r2SCAN+rVV10 gives RbBiTe2 (space group No. 166) an ε_s of 31.1.

r2SCAN+U gives O4-LiCoO2 (space group No. 186) a theoretical density of 4.89 g/cc and an E_hull (compound itself excluded from the hull) of 41 meV/atom. In experiments on LiCoO2 (α-NaFeO2 type, R-3m), the density is 5.2 g/cm³ (theoretical (fully dense) value).

r2SCAN+rVV10 gives AlSbSe3 (space group No. 36) an effective hole mass m_h* along the direction of largest mass of 6.49 m₀, a VB1–VB2 splitting at the VBM of 0.34 eV, a minimum CB to CB+1 separation ΔE_min around the CBM of 0.19 eV, a minimum energy spacing between the highest and second-highest valence bands near the band edge of 0.18 eV, an absolute CBM offset between spin channels of 0.00 eV and an absolute VBM offset between spin channels of 0.00 eV.

HSE gives Tl4TiS4 (space group No. 2) a calculated band gap of 2.69 eV.

r²SCAN gives CsY(SeO3)2 (space group Pa-3) an ε_s of 9.2.

r²SCAN predicts that Ca3NiN (space group No. 63) has a theoretical density of 3.05 g/cc, an E_hull (compound itself excluded from the hull) of 213 meV/atom, a cohesive energy (E_coh) of 3.51 eV per atom and a density of states at the Fermi level of 0.41 per eV per atom.

r2SCAN+rVV10 predicts that MgCd2As2 (space group No. 164) has an atomic volume of 22.0 Å3/atom.

r2SCAN+rVV10 predicts that TlBr3 (space group No. 166) has a lowest optic-mode frequency ω_opt,min of 22 cm⁻¹, a highest Γ-point phonon frequency including LO–TO splitting of 226 cm⁻¹ and an in-phase vibration frequency of Tl and its periodic replicas of 31 cm⁻¹.

GGA-PBEsol predicts that Hf3GeO8 (space group No. 121) has a formation energy per atom of -3.10 eV per atom.

r²SCAN gives CdZrN2 (space group No. 166) an atomic volume of 12.9 Å3/atom.

r2SCAN+rVV10 gives HgNbTe2 (space group P-6m2) (remark: the magnetic order is undecided) a magnetic moment per atom of 0.00 μB/atom.

r2SCAN+rVV10 predicts that KScSeS (space group No. 166) has an E_hull (compound itself excluded from the hull) of 7 meV/atom and a cohesive energy (E_coh) of 4.69 eV per atom.